Computed values

We ran MACE-MPA-0 (machine-learned potential) on a substitutional zinc impurity at the silicon site (6-fold site) in Zr$_2$Ni$_{12}$Si$_7$ (space group P-3) (1 in 14) and found that its substitution energy is 0.89 eV.
We ran optPBE-vdW on a substitutional gold impurity at the iron site (next to 4 Co and 4 Fe) in Fe$_7$Co$_2$ (space group P-3m1) (1 in 28) (remark: doubtful: it includes the strain energy of another functional's geometry) and found that its substitution energy is 1.04 eV.
When a substitutional titanium impurity at the vanadium site in VW (space group Pm-3m) (1 in 16) is calculated with r2SCAN, the substitution energy is 0.52 eV.
When a substitutional hafnium impurity at the titanium site in ScTiIrCo (space group F-43m) (1 in 8) is calculated with r2SCAN, the substitution energy is -0.14 eV.
When Pb substituting for Sn (site 4 of 5) in Sn5Ge3O8 (space group Pmm2) (1 in 10) is calculated with r²SCAN+rVV10, the substitution energy is 0.26 eV.
We ran SOGGA11 on a substitutional sulfur impurity at the selenium site (site 8 of 8) in In$_5$Ga$_3$Se$_8$ (space group Pm) (1 in 16) (remark: doubtful: it includes the strain energy of another functional's geometry) and found that its substitution energy is -0.08 eV.
We ran MACE-MPA-0 (machine-learned potential) on a substitutional cadmium impurity at the indium site in FePd$_6$In (space group P4/mmm) (1 in 4) and found that its substitution energy is 0.76 eV.
We ran HSE06 on a substitutional bismuth impurity at the tin site in BaGaSnH (space group P3m1) (1 in 9) (remark: doubtful) and found that its substitution energy is 0.48 eV.
We ran MACE-MPA-0 (machine-learned potential) on a substitutional zirconium impurity at the lanthanum site in Th3P4-type La$_3$Se$_4$ (1 in 12) and found that its substitution energy is 2.78 eV.
When a substitutional arsenic impurity at the antimony site (site 1 of 2) in In$_6$AlP$_5$Sb$_2$ (space group P1) (1 in 4) is calculated with SevenNet-l3i5 (machine-learned potential), the substitution energy is -0.36 eV.
We ran PBEsol on a substitutional indium impurity at the gallium site in HfPtGa (space group P-62c) (1 in 12) and found that its substitution energy is 0.67 eV.
We ran HSE06 on a substitutional platinum impurity at the nickel site in IrNi$_2$ (space group I4/mmm) (1 in 18) and found that its substitution energy is -0.17 eV.
When a substitutional germanium impurity at the arsenic site (6-fold site) in WAs$_2$ (space group C2/m) (1 in 24) is calculated with r2SCAN, the substitution energy is -0.08 eV.
We ran r²SCAN+D3(BJ)-ATM on a substitutional magnesium impurity at the zinc site (next to 1 S and 3 Se) in Cd$_2$Zn$_3$SSe$_4$ (space group C2) (1 in 9) (remark: doubtful: it includes the strain energy of another functional's geometry) and found that its substitution energy is -1.26 eV.
When a substitutional hafnium impurity at the yttrium site in YCo$_2$AlC (space group Cmcm) (1 in 6) is calculated with r²SCAN+SOC, the substitution energy is 0.37 eV.
We ran HSE06 on a substitutional gold impurity at the rhodium site (next to 5 Pt and 7 Rh) in Rh$_7$Pt$_5$ (space group C2/m) (1 in 21) and found that its substitution energy is 0.82 eV.